With r²SCAN, we obtain for AgAsTeO6 (space group P-31c) a Te 5s electron count per atom (filled states) of 0.8, a VBM-referenced center of mass of the occupied Te 5s partial DOS of -11.35 eV, a Te 5p electron count per atom (filled states) of 1.3, a VBM-referenced center of mass of the occupied Te 5p partial DOS of -6.92 eV, an O 2p electron count per atom (filled states) of 4.9 and a VBM-referenced center of mass of the occupied O 2p partial DOS of -4.15 eV.

With r²SCAN, we obtain for orthorhombic ZnHf (space group Cmcm) a Hf 5d electron count per atom (filled states) of 3.4, a centroid of the occupied Hf 5d PDOS (EF = 0) of -1.64 eV, a Zn 3d electron count per atom (filled states) of 9.9 and a centroid of the occupied Zn 3d PDOS (EF = 0) of -7.28 eV.

With r²SCAN, we obtain for hexagonal RuMn2 (space group P6_3/mmc) a Mn 3d electron count per atom (filled states) of 5.7, a centroid of the occupied Mn 3d PDOS (EF = 0) of -2.92 eV, a Ru 4d electron count per atom (filled states) of 7.4 and a centroid of the occupied Ru 4d PDOS (EF = 0) of -2.64 eV.

With r²SCAN, we obtain for melilite-type Be2Gd2GeO7 a Ge 4p electron count per atom (filled states) of 1.0, a VBM-referenced center of mass of the occupied Ge 4p partial DOS of -4.30 eV, an O 2p electron count per atom (filled states) of 5.0 and a VBM-referenced center of mass of the occupied O 2p partial DOS of -2.11 eV.